Task: estimate the rev-vdW-DF2//r2SCAN+rVV10 result for the reaction ZrCp(NMe2)3 → Zr(C5H5)(NMe2)2* + NMe2* (ZrCp(NMe2)3 = (cyclopentadienyl)tris(dimethylamido)zirconium) at a full inhibitor layer of butanethiol (bound by BuSH → C4H9S* + ½ H2; 5.6 per nm²) on TiN(100) (clean surface) (1.78 nm² of surface per supercell) (remark: not checked against measurements; a surface atom is drawn up, over an unknown barrier; from a constrained structure, not a true saddle; its electronic state is in doubt; the inhibitors move aside, over an unknown barrier; the reference layer relaxed to a lower form).
Answer: ΔETS (vs. separated reactants) 5.97 eV, activation barrier relative to the adsorbed state 6.45 eV and transition-state energy difference between the inhibited and uninhibited surfaces (inhibited − uninhibited, each at its best site) 7.10 eV

Task: estimate the r2SCAN+rVV10 result for the reaction O-H* + HfCl4 → O-HfCl3* + HCl at a full inhibitor layer of imidazole (bound by imidazole + OH* → C3H3N2* + H2O; 3.3 per nm²) on a-HfO₂ with a surface OH coverage of 6.7 per nm² (1.19 nm² of surface per supercell) (remark: not checked against measurements; an unconfirmed saddle; one patch of a glass that a learned potential made).
Answer: ΔETS (vs. separated reactants) -1.02 eV, activation barrier relative to the adsorbed state 1.12 eV and transition-state energy difference between the inhibited and uninhibited surfaces (inhibited − uninhibited, each at its best site) 0.63 eV

Task: estimate the optB88-vdW//r2SCAN+rVV10 result for the reaction AlEt3 → AlEt2* + Et* (AlEt3 = triethylaluminium) at a full inhibitor layer of aniline (bound by aniline → C6H6N* + ½ H2; 5.4 per nm²) on bare Cu(111) slab (1.48 nm² of surface per supercell) (remark: not checked against measurements; a structure isn't fully relaxed; a surface atom is drawn up, over an unknown barrier; an inhibitor lifts off the surface, over an unknown barrier; from a constrained structure, not a true saddle; includes a rearrangement of the surface; the inhibitors move aside, over an unknown barrier).
Answer: ΔETS (vs. separated reactants) 3.18 eV, activation barrier relative to the adsorbed state 3.89 eV and transition-state energy difference between the inhibited and uninhibited surfaces (inhibited − uninhibited, each at its best site) 4.09 eV

Task: estimate the rev-vdW-DF2//r2SCAN+rVV10 result for the reaction [C8H17O3P]H* + HfCp(NMe2)3 → [C8H17O3P]Hf(C5H5)(NMe2)2* + HNMe2 (HfCp(NMe2)3 = (cyclopentadienyl)tris(dimethylamido)hafnium) at a full inhibitor layer of octylphosphonic acid (bound by OctPO3H2 + OH* → PC8H18O3* + H2O; 4.1 per nm²) on amorphous SiO2 with 4.1 OH per nm² (1.45 nm² cell) (remark: not checked against measurements; from a constrained structure, not a true saddle; one patch of a glass that a learned potential made; the slab has a lower form).
Answer: ΔETS (vs. separated reactants) 4.40 eV and activation barrier relative to the adsorbed state 5.03 eV

Task: estimate the rev-vdW-DF2//r2SCAN+rVV10 result for the reaction Ru(tmm)(CO)3 → Ru(tmm)(CO)2* + CO* (Ru(tmm)(CO)3 = tricarbonyl(trimethylenemethane)ruthenium) at a full inhibitor layer of aniline (bound by aniline → C6H6N* + ½ H2; 2.7 per nm²) on bare W(110) slab (1.48 nm² of surface per supercell) (remark: not checked against measurements).
Answer: ΔETS (vs. separated reactants) -0.07 eV, activation barrier relative to the adsorbed state 0.54 eV, transition-state energy difference between the inhibited and uninhibited surfaces (inhibited − uninhibited, each at its best site) 4.85 eV and reaction energy before product desorption, relative to the separated reactants -1.01 eV

Task: estimate the r2SCAN+rVV10 result for the reaction HfCl4 → HfCl3* + Cl* at a full inhibitor layer of (dimethylamino)dimethyl(octyl)silane (bound by SiMe2(nOct)(NMe2) → SiC12H28N* + ½ H2; 1.9 per nm²), less one molecule per cell, on bare Ru(0001) (1.57 nm² cell) (remark: not checked against measurements; the inhibitors move aside, over an unknown barrier; the reference layer relaxed to a lower form; the top may be a constrained point on the way into the layer).
Answer: ΔETS (vs. separated reactants) -0.72 eV and transition-state energy difference between the inhibited and uninhibited surfaces (inhibited − uninhibited, each at its best site) 2.10 eV